Computed values

Compound, Symmetry, System, Functional, Remark, Result
GeSbTe3, "R-3, no. 148", -, r²SCAN+rVV10, -, exfoliation energy 17.9 meV/Å²; exfoliation energy 82 meV/atom; layer ionisation energy 5.08 eV
3R-CaSi2, -, single ruthenium impurity atom, DFT (r2SCAN), it replaces Si, heat of solution at saturation 2.81 eV; change of volume -0.6 Å³ per solute atom; strongest binding with a neighbouring vacancy 1.47 eV
PtSnY (0001), "P-62m, no. 189", Pt2Sn3 termination above Y3Pt, DFT (r2SCAN), -, work function 4.8 eV
Ir3Si5, P21/c, "Ga on Si's site, site 4e at 0.45 0.22 0.31, in the growth that favours it most", r²SCAN with HSE06 band edges, -, formation energy with Fermi level at valence band top (charge 0) 0.57 eV; formation energy with Fermi level at valence band top (charge -1) 0.59 eV
tetragonal BaTiO3, P4mm, Ta on Ba's site, DD-RSH-CAM, "By its imaginary polar vibration the perfect crystal would distort at 0 K, and these numbers are for the undistorted form", zero phonon line (hole capture at charge +2) 3.29 eV; mean phonon energy (hole capture at charge +2) 87 meV; emission width at 300 K (hole capture at charge +2) 0.78 eV
CoMn2O6, "C2/m, no. 12", -, r²SCAN+U+rVV10, -, layer net moment 7 μB per formula unit; layer thickness between outermost nuclei 1.90 Å; layer strain when freed -0.2 %; layer spacing in the crystal 4.40 Å; shortest contact between layers 3.00 Å
Ca5Al2Bi6, Pbam, "(010) surface, ending in Ca over Bi", r²SCAN+rVV10, -, tensile surface stress averaged over directions -0.2 N/m
Ag4Ba3Bi4 (001), "Immm, no. 71", half a layer of Ba termination above 2 Ag, r²SCAN+rVV10, -, work function 2.8 eV
β-Ga2O3, "C2/m, no. 12", beryllium-calcium pair (Be_Ga–Ca_Ga), hybrid DFT (HSE06), the host may rearrange around Be_Ga–Ca_Ga(+1), net spin moment (charge +1) 1 μB
LaMgO6SrTa, "Pc, no. 7", vacant lanthanum site, r²SCAN with HSE06 band edges, -, transition level above valence band (+3/+2) 0.25 eV; transition level below conduction band (+3/+2) 5.55 eV; transition level above valence band (+2/+1) 0.91 eV; transition level below conduction band (+2/+1) 4.89 eV; transition level above valence band (-2/-3) 1.55 eV; transition level below conduction band (-2/-3) 4.25 eV
AlCTa3 (130), "Cmcm, no. 63", Al termination above 3 Ta, DFT (r2SCAN), -, outer atoms move out from slab middle (Al) 0.25 Å
N3Sr2Ta, "C2/c, no. 15", native nitrogen interstitial, r²SCAN with HSE06 band edges, further charges may be stable, emission width at 300 K (hole capture at charge -1) 0.56 eV
Al3Mo (001), "C2/m, no. 12", Al termination above Al and Mo, DFT (r2SCAN), -, tensile surface stress averaged over directions 1.1 N/m
C12H18Br4, "Cc, no. 9", "vacant hydrogen site, Wyckoff site 4a, x = 0.39, y = 0.4, z = 0.06", r²SCAN+rVV10 with HSE06 band edges, further charges may be stable, unpaired electrons (charge +1) 0.00; unpaired electrons (charge 0) 1; unpaired electrons (charge -1) 0.00
Cs2P3 (001), "Fmmm, no. 69", half a layer of Cs termination above P, r²SCAN+rVV10, "The ionisation energy lies outside the usual range, so it may be wrong", tensile surface stress averaged over directions 0.0 N/m
Se3Zr (10-1), "P21/m, no. 11", Se termination above 2 Se, r²SCAN+rVV10, -, tensile surface stress averaged over directions 0.2 N/m
α-BeO, -, native oxygen interstitial, hybrid DFT (HSE06), -, transition level above valence band (+1/0) 1.09 eV; transition level below conduction band (+1/0) 8.49 eV; transition level above valence band (0/-2) 5.69 eV; transition level below conduction band (0/-2) 3.88 eV
GaTeZr2, "Cmcm, no. 63", -, r²SCAN+rVV10, -, nearest neighbours (Ga–Ga) 2.48 Å; nearest neighbours (Zr–Ga) 2.74 Å; nearest neighbours (Zr–Te) 2.93 Å
GaPdSm (100), "Pnma, no. 62", Sm termination above Ga, DFT (r2SCAN), -, outer atoms move out from slab middle (Sm) -0.26 Å
CaGe2Rh2 (101), "I4/mmm, no. 139", half a layer of Ca termination above Rh, DFT (r2SCAN), -, tensile surface stress averaged over directions 0.5 N/m
Bi2BrO4Tb, "P4/mmm, no. 123", nitrogen on the oxygen site, r²SCAN with HSE06 band edges, -, unpaired electrons (charge +3) 2; unpaired electrons (charge +2) 1; unpaired electrons (charge +1) 0.00; unpaired electrons (charge 0) 1; unpaired electrons (charge -1) 0.00
Mg2P4SiSn, "I-4, no. 82", "vacant magnesium site, 2c site (0, 0.5, 0.25)", DD-RSH-CAM, further charges may be stable, transition level above valence band (+4/+3) 0.21 eV; transition level below conduction band (+4/+3) 2.29 eV; transition level above valence band (+3/+2) 0.22 eV; transition level below conduction band (+3/+2) 2.27 eV; transition level above valence band (+2/-1) 0.96 eV; transition level below conduction band (+2/-1) 1.53 eV
ScGa(BO3)2, R-3, "(01-12) surface, ending in BO over 2 O, from the bulk band edges", hybrid DFT (HSE06), -, ionization potential 9.3 eV
LaY15O24, C2, "(001) surface, ending in YO3 over 2 Y, from the bulk band edges", DFT (r2SCAN), -, electron affinity 0.7 eV